Task: estimate the r²SCAN+rVV10 result for hexagonal W$_4$SiSe$_7$ (P$\bar{6}$m2, hexagonal) (pair in the close arrangement).
Answer: interaction energy of the pair (negative for attraction) -0.768 eV

Task: estimate the r²SCAN result for the rhombohedral Ta$_2$Nb$_5$Co$_6$ (10$\bar{1}$1) surface (R$\bar{3}$m, rhombohedral) (d$_{slab}$ = 4.2 Å).
Answer: mean distance to the nearest neighbour 2.505 Å, distance between the film's outermost nuclei 3.454 Å and shortest distance between two atoms 2.416 Å

Q: What does rVV10 give for a slab model of the (100) surface of CuFeSb (~8 Å thick)?
A: The net moment is 0.73 μB/atom.

Task: estimate the HSE result for the tetragonal KHBr$_2$ (100) surface (I4/mcm, tetragonal) (d$_{slab}$ = 14.5 Å).
Answer: surface energy 0.06 J/m2